formula & space group & system & method & result \\
\hline
FrGaP & Immm & neutral V$_\text{Fr}$ center, supercell of 30 atoms & HISS & density of states within about 0.4 eV of the Fermi level 0.154 states/eV per atom \\
RuPtZnAl & F-43m & neutral Al$_\text{Ru}$ center, supercell of 32 atoms & r²SCAN+SOC & density of states within about 0.4 eV of the Fermi level 0.237 states/eV per atom \\
Hf$_4$CoBi$_2$ & C2/c & Ru$_\text{Co}$ center, substituted fraction x = 1/4 & r2SCAN meta-GGA & density of states within about 0.4 eV of the Fermi level 0.674 states/eV per atom \\
Y$_8$IrZn$_2$ & P-1 & neutral V$_\text{Zn}$ center, supercell of 33 atoms & HSE12 & density of states within about 0.4 eV of the Fermi level 0.540 states/eV per atom \\
MgScAu$_4$Al$_2$ & R-3m & - & WC & density of states within about 0.4 eV of the Fermi level 0.376 states/eV per atom \\
Heusler Co$_2$FeSi & - & Ru$_\text{Co}$ center, substituted fraction x = 1/16 & HSEsol & density of states within about 0.4 eV of the Fermi level 0.105 states/eV per atom; spin polarisation near the Fermi level 99.75 %; largest spin moment on one atom 3.308 μB \\
Hf$_5$AlSn$_2$ & C2/c & Sc$_\text{Hf}$ center (15-fold site), substituted fraction x = 1/20 & HSE06 hybrid DFT & density of states within about 0.4 eV of the Fermi level 0.619 states/eV per atom \\
Ti$_6$ZnTe$_2$ & P-62m & neutral V$_\text{Ti}$ center (11-fold site), supercell of 27 atoms & TPSS & density of states within about 0.4 eV of the Fermi level 0.860 states/eV per atom \\